Simulation summary

Rb$_{7}$Th$_{2}$Se$_{8}$ (No. 2); r2SCAN+rVV10; magnetic moment: 0.00 Bohr magnetons per atom